| formula | space group | case | theory | remark | result |
|---|---|---|---|---|---|
| Cd4HgSe5 | R3m | - | PET-OMat-S (machine-learned potential) | without LO-TO splitting | maximum zone-center phonon frequency (no LO-TO splitting) 182 cm^-1 |
| ZrNCl | - | sheet, +2.4% in-plane biaxial strain | r²SCAN | - | ionization energy 6.88 eV |
| V3NbO8 | #65 | - | r²SCAN | doubtful: it includes the strain energy of another functional's geometry | heat of formation -2.69 eV atom⁻¹ |
| CuThNaS3 | #63 | - | SevenNet-0 (machine-learned potential) | without LO-TO splitting | maximum zone-center phonon frequency (no LO-TO splitting) 301 cm^-1 |